## Ge(100)-(2×1), with one Cl on each dimer atom, etch step (*Ge)2(*GeCl)GeCl + HF(g) → (*Ge)2(*GeCl)GeF + HCl(g) (HF replacing Cl), 1.28 nm² cell
r²SCAN+rVV10 results
remark: its k-points omit Γ, so the gap may be too wide
vacuum-referenced energy of the slab's lowest unoccupied state after reaction and desorption of any volatile product: -5.17 eV

## Si(100)-(2×1):F with one F per dimer atom, etch step (*Si)2(*SiF)Si• + CH2F2(g) → (*Si)2(*SiF)SiF + CH2F(g) (the dangling bond taking F from CH2F2), 1.18 nm² surface cell
r²SCAN+rVV10 results
remark: its k-points omit Γ, so the gap may be too wide
vacuum-referenced energy of the slab's lowest unoccupied state after reaction and desorption of any volatile product: -5.35 eV

## amorphous SiO2 with 4.1 F per nm², etch step (*O)SiF3 + HCl(g) → *OH + SiClF3(g) (HCl breaking the last Si-O back bond; once the site has reacted with 1 HF), at the Si that starts bonded to F at 1.56, F at 1.57, F at 1.57 and O at 1.61 Å, whose 1.61 Å bond breaks, 1.45 nm² cell
HSE06-D3(BJ)//r²SCAN+rVV10 results
remark: one edge is a state of the slab's back; one patch of a glass that a learned potential made; one site of one small amorphous model; the surface is metastable, as it has a lower form
vacuum-referenced energy of the slab's lowest unoccupied state after reaction and desorption of any volatile product: -2.33 eV

## otherwise hydrogen-terminated 4H-SiC(000-1) surface, reaction CH3* + H* → CH2* + H2(g) (elimination from an adsorbed fragment; the group's H leaves with the other site's H) at two neighbouring top atoms (C-CH3 and C-H), 0.98 nm² supercell
r²SCAN+rVV10 results
remark: its k-points omit Γ, so the gap may be too wide
vacuum-referenced LUMO level of the slab after the step and desorption of any gaseous product: -3.08 eV

## dimer-reconstructed (100) face of Si₀.₅Ge₀.₅ with OH bound to each dimer's silicon atom and H to its germanium partner, alternating sides along the row, etch step (*Ge)(*GeH)(*Si)Si(OH) + H2O(g) + H2O(g) → (*Ge)(*GeH)Si(OH)2 + *SiH + H2O(g) (H2O breaking the Si-Si back bond, with a second H2O as the proton's relay), Si site, nearest neighbors before the step: O 1.66 Å, Si 2.36 Å, Ge 2.40 Å, Ge 2.47 Å, bond broken: 2.36 Å, cell area: 1.22 nm²
HSE06-D3(BJ)//r²SCAN+rVV10 results
remark: its k-points omit Γ, so the gap may be too wide; one random arrangement of the alloy
vacuum-referenced energy of the slab's lowest unoccupied state after reaction and desorption of any volatile product: -2.77 eV

## β-Si3N4(0001) with 6.0 Cl and 6.0 NH per nm², etch step (*N)2(*NH)SiCl + HF(g) + HF(g) → (*N)2(*NH)SiF + HCl(g) + HF(g) (HF replacing Cl, with a second HF as the proton's relay), 1.50 nm² cell
HSE06-D3(BJ)//r²SCAN+rVV10 results
remark: one edge is a state of the slab's back
vacuum-referenced energy of the slab's lowest unoccupied state after reaction and desorption of any volatile product: -2.09 eV

## (NH₂ + H)/AlN(10-10) at a coverage of one NH₂ on each surface Al and one H on each surface N, reaction NH2* + aniline → NHPh* + NH3 (surface group's replacement), 0.93 nm² supercell
HSE06-D3(BJ)//r²SCAN+rVV10 results
vacuum-referenced LUMO level of the slab after the step and desorption of any gaseous product: -1.34 eV